formula & space group & case & theory & remark & result \\
\hline
monoclinic In$_{6}$As$_{5}$Sb & No. 5 & Fe$_{In}$ (next to 4 As), 1 of 24 replaced & MACE-MPA-0 (machine-learned potential) & - & substitution energy 1.55 eV \\
SrRh4P3 & P4/mmm & - & rev-vdW-DF2 & - & D(E) averaged from about 0.4 eV below to about 0.4 eV above E$_{F}$ 0.377 states/eV per atom \\
TiPdGe & P-62m & Nb substituting for Pd, 5.56% Nb & HSE & - & D(E) averaged from about 0.4 eV below to about 0.4 eV above E$_{F}$ 0.370 states/eV per atom \\
SrPdAuAs2 & P4/nmm & (100) surface, 4.5 Å film & r²SCAN & doubtful & D(E) averaged from about 0.2 eV below to about 0.2 eV above E$_{F}$ 0.353 states/eV per atom \\
monoclinic La$_{3}$Ni$_{4}$Ga$_{2}$ & No. 12 & Al$_{Ga}$, 1 of 6 replaced & HSE & - & D(E) averaged from about 0.4 eV below to about 0.4 eV above E$_{F}$ 0.588 states/eV per atom \\
rhombohedral Nb$_{2}$Cr$_{3}$Mo & No. 166 & - & PET-OMat-S (machine-learned potential) & - & arithmetic mean of the Voigt and Reuss shear moduli 51.92 GPa; E$_{VRH}$ 144.0 GPa; largest normal-mode wavenumber at the simulation cell's Brillouin-zone center 376.5 cm^-1; mixing energy relative to NbCr$_{2}$ and NbMo$_{2}$ in the Fd$\bar{3}$m structure 8.083 meV per atom; Poisson's ratio from the Hill-averaged bulk and shear moduli 0.386; polycrystalline longitudinal elastic wave velocity v$_{l}$ 5.864 km s⁻¹ \\
hexagonal Nb$_{3}$S$_{4}$ & No. 176 & Te$_{S}$ (6-fold site), 1 of 16 replaced & GGA-PBEsol & - & D(E) averaged from about 0.4 eV below to about 0.4 eV above E$_{F}$ 0.421 states/eV per atom \\
orthorhombic Ca$_{4}$MgTe$_{4}$S & No. 71 & - & SevenNet-0 (machine-learned potential) & - & arithmetic mean of the Voigt and Reuss shear moduli 20.84 GPa; E$_{VRH}$ 53.50 GPa; largest normal-mode wavenumber at the simulation cell's Brillouin-zone center 257.8 cm^-1; Poisson's ratio from the Hill-averaged bulk and shear moduli 0.284; polycrystalline longitudinal elastic wave velocity v$_{l}$ 4.140 km s⁻¹; polycrystalline shear wave velocity 2.276 km s⁻¹ \\
tetragonal ditungsten boride & No. 140 & N$_{B}$, 1 of 8 replaced & r²SCAN & - & substitution energy 3.00 eV \\
tetragonal NbAu$_{4}$Ag & No. 123 & V$_{Au}^{0}$ (next to 8 Au and 4 Nb), pure-element reservoirs, 24-atom supercell & SCAN & doubtful: it includes the strain energy of another functional's geometry & E$_{form}$ 1.75 eV \\
TaMo & C2/m & - & GGA-PBEsol & - & D(E) averaged from about 0.2 eV below to about 0.2 eV above E$_{F}$ 0.635 states/eV per atom \\
monoclinic AsS$_{2}$ & No. 4 & - & PBEsol+D3(BJ) & doubtful: it includes the strain energy of another functional's geometry & heat of formation -0.16 eV per atom \\
trigonal Mg$_{2}$CdZnSe$_{4}$ & No. 156 & (11$\bar{2}$0)-oriented surface, 8.3 Å thick layer & PET-OMAD-S (machine-learned potential) & - & surface energy σ 0.36 J/m^2 \\
BaSnPbTe3 & C2/m & - & PET-MAD-S 1.6 (machine-learned potential) & - & polycrystalline shear wave velocity 1.779 km s⁻¹; Debye temperature from elastic wave velocities 176.9 K \\
BaZnTiSe$_{4}$ & - & film with its surfaces parallel to the (100) planes, about 12 Å thick, orientation given in the ordered crystal's axes, with tellurium in place of the outermost selenium & HISS & - & calculated min. direct gap 2.653 eV \\
Si$_{2}$Se & - & V$_{Si}^{0}$ (next to 4 Si) in a sheet, supercell size: 24 atoms & r²SCAN & doubtful & E$_{vac}$ − E$_{VBM}$ 5.25 eV \\